Calculated properties

Q: What does DFT-LDA give for the point defect $\mathrm{Co_{Ta}}$ in bcc Ta (sublattice concentration 1/32) (remark: doubtful)?
A: The near-Fermi-level density of states (DOS, window half-width ≈ 0.4 eV) is 1.216 states/eV per atom.

Task: estimate the HSE result for VO$_{2}$ in I4$_{1}$/amd.
Answer: maximum site-projected spin moment 1.022 μB

Q: What does PBEsol+DMFT give for MnBiSe$_{2}$I in C2/m (remark: not the ground state)?
A: The largest persistent d-electron local moment in the paramagnet is 4.841 μB and the largest instantaneous d-electron local moment is 4.857 μB.

Q: What does LDA (VWN) give for a (010) film of NbPd2 (about 10 Å thick)?
A: The near-Fermi-level density of states (DOS, window half-width ≈ 0.2 eV) is 0.887 states/eV per atom.

Q: What does GGA-PBEsol give for Pd$_{6}$Ag$_{2}$Cu$_{3}$ in R$\bar{3}$m?
A: The near-Fermi-level density of states (DOS, window half-width ≈ 0.4 eV) is 0.769 states/eV per atom, the G$_{Hill}$ is 60.29 GPa, the polycrystalline Young's modulus (Hill) is 162.4 GPa, the c$_{11}$ is 277.2 GPa, the c$_{12}$ is 130.9 GPa and the c$_{13}$ is 120.2 GPa.

Task: estimate the PBE0 result for Th$_{2}$Tl$_{2}$Au$_{2}$Se$_{5}$S in Amm2.
Answer: optical absorption threshold at 10 per micron 3.504 eV, reflectance at 589 nm 26.16 %, refractive index at a wavelength of 589 nm 3.094, imaginary part of the refractive index at 589 nm 0.000, refractive index at a wavelength of 193 nm 2.074 and imaginary part of the refractive index at 193 nm 2.204

Task: estimate the PET-OMat-S (machine-learned potential) result for Co2PtNi3 in Amm2.
Answer: ΔE$_{f}$ -0.01 eV/atom

Task: estimate the optPBE-vdW result for the ZrTa$_{4}$C$_{5}$(001) surface in I4/mmm (11.2 Å thick).
Answer: vacuum work function 3.77 eV
Experiment gives Ta0.8Zr0.2C (alloy) a work function of 4.01 eV (polycrystal, 1800 K, effective work function for A = 120 A/cm2/K2, vacuum hot-pressed, thermionic emission).

Task: estimate the LDA (VWN) result for Ca$_{3}$Mg$_{2}$NbO$_{6}$ in C2.
Answer: computed E$_{gap}$ 0.00 eV

Q: What does TM give for the point defect $\mathrm{Sb_{Pb}}$ (site 2 of 3) in ordered PbS$_{0.25}$Se$_{0.75}$ in Imm2 (sublattice concentration 1/16) (remark: doubtful: it includes the strain energy of another functional's geometry)?
A: The ΔE$_{sub}$ is 1.24 eV.

Task: estimate the HSE result for the SrLa$_{2}$(110) surface in I4/mmm (5.3 Å thick).
Answer: computed E$_{gap}$ 0.00 eV

Task: estimate the HSE result for MgLa$_{2}$TiO$_{6}$ in C2/m.
Answer: computed widest DOS gap near the Fermi level E$_{F}$ 5.040 eV and computed energy gap between occupied and unoccupied states 5.040 eV

Q: What does HSE give for the Ag$_{2}$S$_{3}$(100) surface in Fdd2 (9.0 Å thick)?
A: The computed E$_{gap}$ is 1.65 eV.

Task: estimate the rev-vdW-DF2 result for the SnTe$_{2}$(10$\bar{1}$1) surface in P$\bar{3}$m1 (9.3 Å thick).
Answer: vacuum work function 4.90 eV

Task: estimate the SG4 result for the ordered Mg$_{0.5}$Zn$_{0.5}$S(001) surface in Pnma (20.6 Å thick).
Answer: electron affinity χ 3.39 eV

Q: What does v2-sregTM give for a film with its surfaces parallel to the (10$\bar{1}$0) planes of MgSc$_{3}$In$_{2}$ (approximately 9 Å thick, {211} in cubic notation)?
A: The near-Fermi-level density of states (DOS, window half-width ≈ 0.2 eV) is 1.010 states/eV per atom.